Calculated properties

Within PBEsol ΔSCF on r²SCAN+rVV10 geometries, a surface Mo atom (bonded to 10 Mo, and to 2 N of the adsorbate; level with the adsorbate-free surface's top heavy atom; one of 2 alike) beside reacted N2O (split into N2 (on Mo) and O (on Mo)) on clean Mo(110) (adsorbed at an areal density of 0.89/nm²) (remark: other products may be lower) is found to have a core-level Mo 3d5/2 binding energy (from the Fermi level, calibrated to one measured line) of 227.85 eV and a core-level Mo 3d5/2 binding-energy shift (relative to the substrate's own line) of -0.05 eV.